DFT results

Formula & Symmetry & Case & Theory & Remark & Result \\
\hline
transition state for gas-phase addition of HCOOH to WO$_{2}$Cl$_{2}$ to form WO(HCOO)(OH)Cl$_{2}$ & - & elementary reaction 1 of 2 in the spin-singlet route & ωB97X-D3(BJ) & - & r(H–O) of the scissile bond 1.86 Å; Mayer bond order of the H–O bond broken in the reaction 0.06; W-O internuclear distance for the bond formed in going from reactants to products 2.00 Å; bond order (Mayer) of the W–O bond formed on going from reactants to products 0.80; H-O internuclear distance for the bond formed in going from reactants to products 0.98 Å; bond order (Mayer) of the H–O bond formed on going from reactants to products 0.88 \\
TaN & P-6m2 & Sb on Ta's site, rich limits set by the pure elements or spontaneous vacancies, ignoring other compounds & PBEsol on r2SCAN geometries & not checked against measurements & Sb impurity formation energy in the Ta-rich limit, referenced to bulk Sb 5.58 eV; Sb impurity formation energy in the N-rich limit, referenced to bulk Sb 2.91 eV \\
surface reaction Al(N(CH$_{3}$)$_{2}$)3* -> Al(N(CH$_{3}$)$_{2}$)2* + N(CH$_{3}$)$_{2}$* on Al$_{3}$Sc(111) terminated by both Al and Sc, precovered with 7.9 Br per nm² & - & slab area 2.03 × 10⁻¹⁴ cm² per cell & rev-vdW-DF2 & this method missed its lab check on clean surfaces' barriers; the surface itself rearranges; the layer rearranges into a higher form than its reference, and a lower one may exist; only an estimate, as no saddle converged & E$_{TS}$ − E$_{IS}$, with the adsorbed reactant as initial state 2.02 eV; E$_{a}$,app (from the gas-phase reactant) 1.30 eV \\
rutile TiO$_{2}$ & - & Au$_{Ti}$ defect, total magnetic moment 0 μB for q = -1 and 1 μB for q = -2 & HISS & depends on the cell's size; a lower state was found; such values missed their lab check & vertical emission energy for radiative electron capture at charge state -1 0.13 eV; vertical photoionization energy for electron emission from charge state -2 2.62 eV \\